{"formula": "fcc Cu (bottom) / fcc Rh (top) interface on (111) planes", "case": "listed from the bottom up, coherent, strained by up to 3.1%, close-packed rows parallel", "xc": "r2SCAN", "remark": "an idealized interface", "Q_Bader/A of the lower Cu [e/nm²]": 1.5, "σ_Bader(Rh, top) [e/nm²]": -1.5}
{"formula": "fcc copper(111) electrodes sandwiching roughly 10 Å of melt-quenched W2B", "case": "most stable of 3 small sampled cells, bottom-to-top order, close-packed rows aligned, the two electrodes aligned", "xc": "r2SCAN", "remark": "a learned potential made the glass; the film has reacted with the leads", "Q_Bader/A of the lower Cu [e/nm²]": -1.5, "areal Bader charge density of the W2B [e/nm²]": 1.4, "σ_Bader(Cu, top) [e/nm²]": 0.1}
{"formula": "fcc Cu(111) / 3 atomic planes of Ta-terminated rock-salt TaN(111) / hcp Ru(0001) junction", "case": "stack listed bottom to top, 13:9:12 surface unit cells, maximum strain 1.4%, twist between close-packed rows of successive crystals 14° then 30°", "xc": "r2SCAN", "remark": "an idealized interface", "Q_Bader/A of the lower Cu [e/nm²]": -4.5, "areal Bader charge density of the TaN [e/nm²]": 10.3, "σ_Bader(Ru, top) [e/nm²]": -5.7}
{"formula": "Cu(111)/WSi2(110) heterointerface (fcc Cu, C11b WSi2)", "case": "lowest layer listed first, 3 and 1 surface cells matched, strain within 1.9%, close-packed rows parallel", "xc": "r2SCAN", "remark": "an idealized interface", "Q_Bader/A of the lower Cu [e/nm²]": -0.8, "net charge per unit area of the upper WSi2 from Bader analysis [e/nm²]": 0.8}